Computed values

At the HSE06 level, NiTc<sub>2</sub>O<sub>8</sub> (C2/c) shows a computed band gap of 4.07 eV. At the r²SCAN level, PbNd2O2 (I4/mmm, no. 139) shows a density of 7.62 g/cm³, an energy above competing phases of -33 meV/atom and a states at Fermi level of 0.33 per eV per atom. According to r2SCAN+U, clinopyroxene-type lithium metavanadate has a formation energy of -2.41 eV per atom. According to HSE06, CoFe3Se4 (P-42m) has a computed least direct gap of 1.74 eV.